## Ru2GaB [C2/c]
hybrid DFT (HSE06) results
density of states N(E) averaged over approximately EF ± 0.4 eV: 0.265 states/eV per atom

## lanthanum stannate [Fd-3m], Fe_Sn defect, 1 in 8
DFT (PBEsol) results
remark: doubtful: the cell isn't fully relaxed
substitution energy E_sub: 2.79 eV

## Sc4CS3 [Cmmm]
DFT (PBEsol) results
B0: 118 GPa

## ZnGeSbP [I212121]
DFT (PBEsol) results
E_form: -0.03 eV per atom

## Bi6CaSr [P4/mmm], Cd_Bi defect (next to 8 Bi and 4 Sr), 1 in 24
HISS results
remark: doubtful
density of states N(E) averaged over approximately EF ± 0.4 eV: 0.441 states/eV per atom

## TaWS3Se, Cl substituting for S (site 1 of 3) in a sheet, 1 in 18
hybrid DFT (HSE06) results
remark: doubtful
work function φ: 5.66 eV

## LaNbSi3 [P63/mmc], (11-20) surface, 9.3 Å film
hybrid DFT (HSE06) results
remark: doubtful: it includes the strain energy of another functional's geometry
surface energy per unit area: 1.77 J/m2

## beta-Mn-type Al2Mo3C, Zn_Al defect, 1 in 16
HISS results
remark: doubtful: the cells may differ in a second way, such as a distortion that only some of them made, so their differences needn't come from the stated change
density of states N(E) averaged over approximately EF ± 0.4 eV: 0.405 states/eV per atom

## In3PAs2 [I-4m2], (100) surface, 8.5 Å film
hybrid DFT (HSE06) results
ionization energy: 5.38 eV

## barium hexafluororhodate(IV) [R-3m], S_F defect, 1 in 18
DFT (r2SCAN) results
remark: doubtful
cell spin magnetic moment: 3.993 μ_B

## AgLaMgCa [P4mm]
PET-MAD-S 1.6 (machine-learned potential) results
E_form: -0.19 eV per atom

## Cu2LaSb2S2O4 [I4/mmm], neutral V_Cu defect, 44-atom cell
DFT (r2SCAN) results
density of states N(E) averaged over approximately EF ± 0.4 eV: 0.363 states/eV per atom

## InFe2Ti [P4/mmm]
CHGNet 0.3.0 (machine-learned potential) results
volume: 14.6 Å^3/atom

## Al3Co2Ti [P4/mmm]
DFT (PBEsol) results
density of states N(E) averaged over approximately EF ± 0.4 eV: 0.609 states/eV per atom

## infinite-layer CuCaO2, Sn_Cu defect, 25% Sn
DFT (LDA) results
density of states N(E) averaged over approximately EF ± 0.4 eV: 0.206 states/eV per atom

## BiTeSe4 [P2/m], isolated sheet, 4 layers
DFT (r2SCAN) results
density of states N(E) averaged over approximately EF ± 0.2 eV: 0.520 states/eV per atom

## Rh2TiSi [I4/mmm], neutral V_Ti defect, 32-atom cell
DFT (PBEsol) results
density of states N(E) averaged over approximately EF ± 0.4 eV: 0.394 states/eV per atom

## NiVBaAs2 [I-4m2]
PET-OMat-S (machine-learned potential) results
volume: 21.4 Å^3/atom

## Na4BrI3 [Pm-3m], S_I defect, 1 in 12
hybrid DFT (HSE06) results
theoretical widest gap in the density of states around EF: 2.908 eV
theoretical ε(lowest unoccupied) − ε(highest occupied): 1.790 eV
cell spin magnetic moment: 1 μ_B
max. atomic spin moment ms: 0.497 μ_B

## GaCa5 [P4/mmm]
SCAN+rVV10 results
density of states N(E) averaged over approximately EF ± 0.2 eV: 0.824 states/eV per atom

## Hf2V3Fe [P63/mmc], (10-10) surface, 8.9 Å film
DFT (PBEsol) results
density of states N(E) averaged over approximately EF ± 0.2 eV: 1.291 states/eV per atom

## Ta3Si [P1], Sc_Ta defect (4-fold site), 1 in 24
DFT (PBEsol) results
remark: doubtful: it relaxed to a cell whose proportions differ from the given one's by over 8%
density of states N(E) averaged over approximately EF ± 0.4 eV: 0.667 states/eV per atom

## GaTi3O [Cmcm], Mo_Ti defect (site 2 of 2), 1 in 18
PET-MAD-S 1.6 (machine-learned potential) results
substitution energy E_sub: 1.57 eV

## Al2Cu4Y [I4/mmm], Au_Cu defect, 1 in 16
vdW-DF-C09 results
density of states N(E) averaged over approximately EF ± 0.4 eV: 0.361 states/eV per atom

## Hf2CoAl8 [P4/mmm], neutral Al vacancy (site 3 of 3), 33-atom cell
DFT (PBEsol) results
density of states N(E) averaged over approximately EF ± 0.4 eV: 0.375 states/eV per atom

## Ni6MgAsP3 [Amm2]
r2SCAN-L results
density of states N(E) averaged over approximately EF ± 0.4 eV: 0.534 states/eV per atom

## (0 0 1) potassium permanganate surface [Pnma], 11.1 Å film
PET-MAD-S 1.6 (machine-learned potential) results
surface energy per unit area: 0.18 J/m2

## Ca3BSbO3 [P63/mmc], Al_B defect, 1 in 6
DFT (PBEsol) results
theoretical widest gap in the density of states around EF: 2.045 eV
theoretical ε(lowest unoccupied) − ε(highest occupied): 2.045 eV

## KIrF6, (11-20) film, about 8 Å thick (on the ordered crystal's own axes)
DFT (r2SCAN) results
ionization energy: 7.39 eV

## Cu4AgNiCo6 [Cm]
DFT (r2SCAN) results
B0: 169 GPa

## WV2O6 [P42/mnm], (001) surface, 8.6 Å film
hybrid DFT (HSE06) results
total magnetic moment per atom: 0.44 μ_B/atom

## Ba5Cr5O14 [P-3m1], W substituting for Cr (site 3 of 3), 1 in 5
DFT (PBEsol) results
remark: not the ground state
theoretical ε(lowest unoccupied) − ε(highest occupied): 0.166 eV